DFT results

initially bare TiN(111), ending in Ti, after replacing 1.1 N per nm² by 3 Cl each (0.93 nm² cell) was studied in r²SCAN+rVV10 (remark: from a provisional projection; its electronic state is in doubt), where its initial-state average ICOHP of the back bonds to N left unbroken, for surface Ti that gains 1 added Cl neighbours equals -3.16 eV and its ⟨ICOHP⟩ of intact Ti–N backbonds, after modification, surface Ti with 1 added Cl equals -3.26 eV. the initially clean (100) surface of cubic TaN after 5.2 N per nm² were each replaced by 3 Cl (0.77 nm² cell) was studied in r²SCAN+rVV10 (remark: a rebuilt layer, which a real surface needn't reach; from a provisional projection; r2SCAN+rVV10's magnetism here may be an artefact; the slab may be too thin; the starting surface has a lower form), where its ICOHP before modification, averaged over the intact back bonds between N and lifted surface Ta bound to 1 added Cl equals -3.19 eV and its post-modification average ICOHP of the intact back-bonds to N from a raised surface Ta coordinated to 1 added Cl equals -4.21 eV. Within r²SCAN+rVV10, H adsorbed on clean AlN(10-10), coverage 2.2 nm⁻² (0.93 nm² cell) (remark: from a provisional projection) is found to have an initial-state average ICOHP of the back bonds to N left unbroken, for surface Al that gains 1 added H neighbours of -6.41 eV and a ⟨ICOHP⟩ of intact Al–N backbonds, after modification, surface Al with 1 added H of -5.02 eV. Within r²SCAN+rVV10, initially bare β-Si3N4(10-10), after adsorbing 3.0 HCl per nm² (1.32 nm² cell) (remark: a rebuilt layer, which a real surface needn't reach; from a provisional projection) is found to have an initial-state average ICOHP of the back bonds to N left unbroken, for surface Si that gains 1 added Cl neighbours of -9.27 eV and a ⟨ICOHP⟩ of intact Si–N backbonds, after modification, surface Si with 1 added Cl of -8.09 eV.